formula & space group & case & theory & remark & result \\
\hline
MgLa2Ga2 & P4/mbm & Li substituting for Ga, 1 in 12 & MACE-MPA-0 (machine-learned potential) & - & substitutional energy 1.41 eV \\
monoclinic Ga$_{6}$InSb$_{7}$ & Cm & neutral Ga vacancy (V$_\text{Ga}$) (site 4 of 6), 42-atom supercell & r2SCAN & doubtful: the moment doesn't fit the electron count, so bands are partly filled on this k-mesh & net magnetic moment of the simulation cell (spin only) 0.900 μB; highest spin magnetic moment among all atomic sites 0.150 μB \\
tetragonal AuIn$_{2}$Sc$_{3}$ & P4/mmm & - & vdW-DF3-opt1 & doubtful: it includes the strain energy of another functional's geometry & formation energy -0.60 eV/atom \\
trigonal AsCoO$_{6}$Sr & P312 & (11-20) slab, film thickness 7.3 Å & r2SCAN & - & surface formation energy 0.80 J/m² \\
MnFe4 & I4/mmm & (001) surface, 7.0 Å film & PBEsol+SOC & - & surface formation energy 3.01 J/m² \\
MgIrAgIn & F-43m & (110) surface, 6.8 Å film & PBEsol & - & work function 4.41 eV \\
orthorhombic MoNbO$_{8}$Ti$_{2}$ & C222 & - & r2SCAN & - & lattice constant a 5.493 Å; b-axis lattice constant 9.792 Å; c 5.497 Å; crystallographic density D$_{x}$ 4.634 g/cm3; avg. NN distance r$_{NN}$ 1.968 Å; average bond length from Ti to its 6 closest atoms 1.981 Å \\
EuCrO4 & I41/amd & - & HSE06 & - & net magnetization 1.17 μB per atom \\
CsHg2TlTe2Se2 & C2 & - & mTASK & - & electron effective mass 0.57 m0 \\
hexagonal CoIn$_{2}$Zr$_{6}$ & P-62m & - & PBEsol & - & formation energy -0.30 eV/atom \\
trigonal Ni$_{3}$Ru$_{5}$ & P3m1 & (11-20) slab, film thickness 4.0 Å & r2SCAN & - & net magnetization 0.61 μB per atom \\
orthorhombic PtTi$_{2}$V & Ama2 & - & r2SCAN & - & crystallographic density D$_{x}$ 9.431 g/cm3; avg. NN distance r$_{NN}$ 2.528 Å; lattice constant a 4.964 Å; b-axis lattice constant 6.963 Å; c 6.963 Å; average bond length from Ti to its 14 closest atoms 2.870 Å \\
orthorhombic PtRh$_{2}$Y$_{5}$ & Fmmm & neutral Rh vacancy (V$_\text{Rh}$), relative to the pure elements, supercell of 32 atoms & PBEsol & - & ΔE$_{f}$ 2.27 eV \\
tetragonal As$_{2}$AuGe & I-42d & Ga replacing Au (Ga$_\text{Au}$), 1 out of 8 & r2SCAN & - & lattice constant a 5.817 Å; c 11.19 Å; average distance from the dopant site to its 4 nearest neighbors 2.509 Å; ΔV$_{atom}$/V$_{atom}$ -0.221 % \\
KTl & Cmce & neutral O interstitial, 24-atom cell & AM05 & - & calculated width of the largest electronic gap close to E$_{F}$ 0.229 eV; calculated energy separation between the highest filled and lowest empty states 0.229 eV \\
monoclinic Cd$_{2}$Mg$_{2}$STe$_{3}$ & Cm & (010) slab, film thickness 8.9 Å & PBEsol & - & ionization energy 5.69 eV \\